According to DFT-r2SCAN, the (110) face of Heusler Fe2MnSi has a work function of 4.71 eV.
At the DFT-PBEsol level, the (001) face of tetragonal LuTiSi (space group P4/nmm, No. 129) shows a work function of 3.13 eV.
At the DFT-r2SCAN level, the (110) face of tetragonal NbVCo2Si2 (space group P-4m2, No. 115) (no spin) shows a work function of 4.04 eV.
According to DFT-r2SCAN, the (31-2) face of monoclinic WMo2Al8 (space group C2/m, No. 12) has a work function of 4.57 eV.
At the DFT-r2SCAN level, the (102) face of tetragonal MnFe6Co (space group P4/mmm, No. 123) shows a work function of 4.22 eV.
At the DFT-r2SCAN level, the (0001) face of trigonal Ti6C5F (space group P-3m1, No. 164) shows a work function of 4.12 eV.
According to DFT-r2SCAN, the (131) face of monoclinic Hf6N5 (space group C2/m, No. 12) has a work function of 2.61 eV.
According to DFT-r2SCAN, the (21-31) face of hexagonal GdB2 (space group P6/mmm, No. 191) has a work function of 2.87 eV.
According to DFT-r2SCAN, the (110) face of orthorhombic Dy6Co2Ga (space group Immm, No. 71) has a work function of 3.49 eV.
At the DFT-PBEsol level, the (210) face of CsCl-type RuSi shows a work function of 4.75 eV.
At the r2SCAN+rVV10 level, the (100) surface of KLa3Te4 (space group I4/mmm) shows a work function of 2.67 eV.
At the DFT-r2SCAN level, the (101) face of orthorhombic ErScNi (space group Pnma, No. 62) (no spin) shows a work function of 3.14 eV.
According to r2SCAN+rVV10, the (001) surface of ZrTa2S7 (space group P21/m) has a work function of 5.96 eV.
At the DFT-r2SCAN level, the (100) face of monoclinic Ba4Cu5Ag (space group C2/m, No. 12) shows a work function of 2.48 eV.
According to DFT-r2SCAN, the (001) face of orthorhombic Nb3N (space group Pnma, No. 62) has a work function of 3.55 eV.
At the DFT-r2SCAN level, the (101) surface of Na14Li (space group I4/m) shows a work function of 2.67 eV.